Calculated properties

triclinic C$_4$H$_6$N$_4$O$_3$Se$_2$ (P$\bar{1}$), -1.6% equibiaxial strain in (100) by r2SCAN+D3(BJ) → longest distance from O to its first shell of neighbours 1.614 Å
orthorhombic Ge$_2$N$_2$O (Cmc2$_1$) by DFT-HSE06 → longest distance from O to its first shell of neighbours 1.751 Å
W10O29 (P2/m) by DFT-r2SCAN (remark: doubtful: the result may have an error that comes from the set-up or the analysis) → longest distance from O to its first shell of neighbours 2.226 Å
triclinic CdBiAsO$_5$ (P$\bar{1}$), +3% equibiaxial strain in (001) by DFT-r2SCAN → longest distance from O to its first shell of neighbours 2.456 Å, strain normal to the (001) plane -1.786 %
monoclinic Pb$_2$Zr$_3$O$_8$ (C2/m), +1% equibiaxial strain in (010) by DFT-HSE06 → longest distance from O to its first shell of neighbours 2.313 Å, strain normal to the (010) plane -0.451 %
LiAs3O8 (C2/m), -3% biaxial strain in the (001) plane by DFT-r2SCAN → longest distance from O to its first shell of neighbours 1.834 Å, strain normal to the (001) plane 2.552 %
BaSrIn4O8 (Pm), at 8 GPa by DFT-r2SCAN → longest distance from O to its first shell of neighbours 2.264 Å, change in volume -5.989 %
orthorhombic Ti$_3$VO$_8$ (C222) by DFT-r2SCAN → longest distance from O to its first shell of neighbours 1.982 Å
H-type lanthanum disilicate, uniaxial [010] strain of -1.6% by DFT-r2SCAN → longest distance from O to its first shell of neighbours 1.667 Å, mean transverse strain 0.232 %
orthorhombic LiMgFeO$_3$ (Imm2), uniaxial [001] strain of +0.75% by DFT-r2SCAN → longest distance from O to its first shell of neighbours 2.249 Å, mean transverse strain -0.116 %
triclinic KSeO$_4$ (P$\bar{1}$), uniaxial [100] strain of +1.5% by DFT-HSE06 → longest distance from O to its first shell of neighbours 1.615 Å, mean transverse strain -0.479 %
orthorhombic carbon dioxide (Pbcn), P = 4 GPa by HSE06+D3 → longest distance from O to its first shell of neighbours 1.160 Å, change in volume -22.54 %
monoclinic B$_2$S$_2$O$_9$ (C2), +0.5% equibiaxial strain in (001) by HSE06+D3 → longest distance from O to its first shell of neighbours 1.511 Å, strain normal to the (001) plane -0.353 %
ramsdellite titanium dioxide (Pnma), +1% equibiaxial strain in (100) by DFT-HSE06 → longest distance from O to its first shell of neighbours 2.054 Å, strain normal to the (100) plane -0.777 %
orthorhombic TcPt$_3$O$_6$ (Cmmm), +3% equibiaxial strain in (010) by DFT-r2SCAN → longest distance from O to its first shell of neighbours 2.579 Å, strain normal to the (010) plane -2.438 %
triclinic bismuth niobate (P$\bar{1}$), +0.5% equibiaxial strain in (010) by DFT-r2SCAN → longest distance from O to its first shell of neighbours 2.370 Å, strain normal to the (010) plane -0.349 %
triclinic C$_6$H$_{11}$NO$_2$ (P$\bar{1}$), uniaxial [010] strain of +1% by r2SCAN+D3(BJ) → longest distance from O to its first shell of neighbours 1.267 Å
monoclinic PNO$_2$F$_6$ (C2/m), P = 2 GPa by HSE06+D3 → longest distance from O to its first shell of neighbours 1.122 Å, change in volume -7.670 %
Ba3SrNi4O8 (Imm2), -1% uniaxial strain along [001] by DFT-r2SCAN → longest distance from O to its first shell of neighbours 1.887 Å, mean transverse strain 0.337 %
monoclinic C$_2$H$_4$O$_2$SSe (Pc), P = 6 GPa by r2SCAN+D3(BJ) → longest distance from O to its first shell of neighbours 1.447 Å, change in volume -17.67 %
orthorhombic SnSi$_2$O$_6$ (C222), -2.4% equibiaxial strain in (001) by DFT-r2SCAN → longest distance from O to its first shell of neighbours 1.613 Å, strain normal to the (001) plane 3.122 %
orthorhombic HfSnO$_4$ (Pmn2$_1$) by DFT-r2SCAN → longest distance from O to its first shell of neighbours 2.086 Å
orthorhombic BaGa$_4$O$_7$ (Pmn2$_1$) by DFT-HSE06 → longest distance from O to its first shell of neighbours 1.892 Å
orthorhombic KAgO$_2$ (Pmmm), -3% equibiaxial strain in (001) by DFT-HSE06 → longest distance from O to its first shell of neighbours 1.980 Å, strain normal to the (001) plane 1.553 %